MoRu2 [C2/m], (110) surface, 5.2 Å film
functional: PBEsol
γ_surf: 3.37 J m⁻²

GaMoTa₂(110) slab [P4/mmm], 4.7 Å thick film
functional: PBEsol
work function φ: 4.92 eV

Bi3Te2S [P-3m1], Ru substituting for Bi (next to 3 S), 1 in 18
functional: BEEF-vdW
remark: doubtful
substitution energy: 1.23 eV

Bi₄Pt₃Te₂ [P31m], iodine at the tellurium position (I(Te)), 1 out of 6
functional: PET-OMAD-S (machine-learned potential)
substitution energy: 0.19 eV

AgSr₄(101) slab [I4/m], 11.2 Å thick film
functional: r2SCAN
mean nearest-neighbour (NN) spacing: 3.221 Å
geometric slab thickness excluding atomic radii: 10.59 Å
shortest nearest-neighbor distance: 3.149 Å

Hf₄O, (010) slab, ~14 Å thick, outermost Hf replaced by Ti
functional: PBEsol
remark: doubtful
magnetic moment per atom: 0.21 μB per atom

ordered Cu₂Te₀.₅Se₂.₅ [Pmmn], bismuth at the selenium position (Bi(Se)) (next to 4 Cu), 1 out of 20
functional: PBEsol
D(E) averaged from about 0.4 eV below to about 0.4 eV above EF: 0.530 states/eV per atom

Zr₆HfC₂N₅ [Imm2], boron at the nitrogen position (B(N)) (site 4 of 5), 1 out of 10
functional: r2SCAN
remark: doubtful: two programs disagree under PBEsol
substitution energy: 2.58 eV

ZnNi₂PdSc₄ [R3̄m], manganese at the scandium position (Mn(Sc)) (next to 4 Ni, 1 Pd and 3 Zn), 1 out of 16
functional: PBEsol
substitution energy: 1.41 eV

Ba₅Ge₂Bi [I4/mcm]
functional: HISS
D(E) averaged from about 0.4 eV below to about 0.4 eV above EF: 0.339 states/eV per atom

C15 ZrCr2 [Fd-3m], Y substituting for Zr, 1 in 8
functional: r2SCAN
cell parameter a: 7.119 Å
average distance from the impurity site to the 16 nearest atoms: 3.009 Å
ΔV_atom/V_atom: 1.161 %

PtCo₂W(100) slab [I4̄m2], 7.3 Å thick film
functional: r2SCAN+rVV10
work function φ: 4.98 eV

GaNi₂Si(110) slab [P4/mmm], 3.9 Å thick film
functional: WC
work function φ: 4.80 eV

Cr₃V₃Ge₂(101̄0) slab [R32], 3.8 Å thick film
functional: PBEsol
work function φ: 4.34 eV

AlCl3, Sn substituting for Al in a sheet, 1 in 8
functional: r2SCAN+rVV10
conduction band minimum below the vacuum level: 5.36 eV

Ru5Ni2 [R-3m]
functional: r2SCAN
cell volume per atom: 12.8 Å^3/atom

Sn2ZnO3 [Pmn21], sheet, 2 layers
functional: r2SCAN+D3(BJ)
cleaving energy: 0.36 J m⁻²

In4Ga3PAs6 [P1], neutral In vacancy (site 1 of 4), 28-atom cell
functional: WC
remark: doubtful
net magnetic moment of the simulation cell (spin only): 0.458 μ_B
maximum site-projected spin moment: 0.273 μ_B

LaSeO3F [P21/m], (010) surface, 11.1 Å film
functional: r2SCAN
remark: doubtful: the cells may differ in a second way, such as a distortion that only some of them made, so their differences needn't come from the stated change
conduction band minimum below the vacuum level: 2.25 eV

L12 Ni₃Mn [Pm3̄m]
functional: HSE06
D(E) averaged from about 0.2 eV below to about 0.2 eV above EF: 0.252 states/eV per atom
near-EF spin polarization: -16.09 %
maximum site-projected spin moment: 3.839 μ_B
expt.: ordered moment = 3.2 μB (for Mn, ordered alloy)

Ga₃Rh₂RuSc₃(101̄0) slab [P6̄2m], 12.6 Å thick film
functional: PBEsol
γ_surf: 1.80 J m⁻²

Fr2AgF6 [Fm-3m], Zn substituting for Ag, 1 in 4
functional: r2SCAN
remark: doubtful: a missing or small moment may come from starting with too little spin, or none
D(E) averaged from about 0.4 eV below to about 0.4 eV above EF: 0.572 states/eV per atom

AlCuNi₂(100) slab [I4/mmm], 5.6 Å thick film
functional: HSE06
remark: doubtful
work function φ: 4.49 eV

Ga7HgP4As4 [P1], far pair
functional: GFN1-xTB (tight binding)
remark: doubtful: the cell, or its vacuum, may be too small for this result
binding energy Eb of the defect pair (negative for attraction): -0.585 eV

Y2Pt2Ga [P4/mbm]
functional: r2SCAN
cell volume per atom: 21.1 Å^3/atom

antifluorite magnesium methanide, tungsten at the magnesium position (W(Mg)), 1 out of 32
functional: r2SCAN
substitution energy: 3.60 eV

Sc₄AsSb₂Bi [P2/m]
functional: LDA
D(E) averaged from about 0.4 eV below to about 0.4 eV above EF: 0.222 states/eV per atom

La₄Si₂Sb [I4̄2d], copper at the silicon position (Cu(Si)), 1 out of 8
functional: r2SCAN
substitution energy: 1.90 eV

In₄CuPt₂ [R3̄m], silver at the platinum position (Ag(Pt)), 1 out of 8
functional: LDA
D(E) averaged from about 0.4 eV below to about 0.4 eV above EF: 0.434 states/eV per atom

θ-MnN [I4/mmm], Zn substituting for Mn, 1 in 16
functional: HSE06
D(E) averaged from about 0.4 eV below to about 0.4 eV above EF: 0.194 states/eV per atom
near-EF spin polarization: 9.32 %
net magnetic moment of the simulation cell (spin only): 4.758 μ_B
maximum site-projected spin moment: 3.740 μ_B

Ca₆Cs₆SeI₁₇ [Cm]
functional: HSE06
cell parameter a: 16.12 Å
lattice parameter b: 14.00 Å
unit-cell edge length c: 12.04 Å

silicon(IV) sulfide (SiS₂) [P2₁/c]
functional: PBEsol+D3(BJ)
average electron effective mass: 0.58 m_0